DFT results

formula  space group  functional  11 component of the elastic stiffness tensor in Voigt notation [GPa]  12 component of the elastic stiffness tensor in Voigt notation [GPa]  13 component of the elastic stiffness tensor in Voigt notation [GPa]  22 component of the elastic stiffness tensor in Voigt notation [GPa]  23 component of the elastic stiffness tensor in Voigt notation [GPa]  33 component of the elastic stiffness tensor in Voigt notation [GPa]
Al5SrZn2  Immm  r2SCAN  77.0  51.9  45.5  156  35.9  114